DFT results

Ge2MnSe4 in R-3m, at 3 GPa; r2SCAN+rVV10; lattice constant a 3.661 Å; lattice constant c 37.30 Å; density 5.937 g/cm³; mean distance to the nearest neighbour 2.537 Å; shortest distance from Ge to its first shell of neighbours 2.526 Å; longest distance from Ge to its first shell of neighbours 2.526 Å
Mo$_2$V in P$\bar{3}$m1; r2SCAN; lattice constant a 4.356 Å; lattice constant c 2.701 Å; density 9.087 g/cm³; mean distance to the nearest neighbour 2.668 Å